| Compound | Symmetry | Method | net spin moment [Bohr magnetons per atom] |
|---|---|---|---|
| La<sub>2</sub>Rh<sub>6</sub>P | Fm-3m, no. 225 | r2SCAN | 0.09 |
| RbFe3(SeO4)2(OH)6 | R-3m | r²SCAN+U | 0.19 |
| CaTiVIr<sub>2</sub> | I-4m2, no. 119 | r2SCAN | 0.00 |
| SrCa<sub>8</sub>Mg<sub>4</sub> | I4/mmm, no. 139 | r2SCAN | 0.04 |
| Ti<sub>3</sub>Rh<sub>2</sub>Sn<sub>3</sub> | P-62m, no. 189 | r2SCAN | 0.07 |
| Sc<sub>3</sub>CoSn<sub>2</sub> | Pnma, no. 62 | r2SCAN | 0.00 |
| CuPuCl<sub>6</sub> | C2/m, no. 12 | r²SCAN+U+rVV10 | 0.38 |
| Rb<sub>2</sub>AmO<sub>4</sub> | I4/mmm, no. 139 | r2SCAN | 0.00 |
| Rb<sub>3</sub>PuF<sub>6</sub> | P2<sub>1</sub>/c, no. 14 | r2SCAN | 0.50 |
| Sr2CrVO6 | Fm-3m | r²SCAN+U | 0.00 |
| β-GdH<sub>2</sub> | - | r2SCAN | 0.00 |
| SrNiNpS<sub>3</sub> | Cmcm, no. 63 | r2SCAN | 0.50 |